We ran r²SCAN on diffusion of boron along the Σ5 (210)[001] symmetrical tilt grain boundary in body-centered cubic molybdenum (remark: this method missed its lab check) and found that its excess energy of B on a substitutional site over the most favorable B configuration there is 0.00 eV.